DFT results

Task: estimate the rev-vdW-DF2 result for the band of the bend of OH bonded to two Hf (the 3rd highest in wavenumber of 4 such; 3 modes per cell) at the reacting site after the step O-H* + MoO2Cl2 → O-MoO2Cl* + HCl on hydroxylated monoclinic HfO2(001) slab carrying 7.6 bridging OH groups per square nanometer (1.1 nm² cell) (remark: not checked against measurements; the product may have lower forms).
Answer: infrared intensity (per cell, field normal to the surface) 27 km/mol

Q: What does HSE06 give for Be on Mg's site in rutile MgF2 (space group P42/mnm)?
A: The distance from the Be atom to its nearest neighbour, F (charge +1) is 1.56 Å and the displacement of the Be atom from the lattice site (charge +1) is 0.40 Å.